First-principles data

triclinic C10H16N2O2 in P-1, No. 2, under 1 GPa pressure | evGW@r2SCAN | calculated energy band gap: 5.91 eV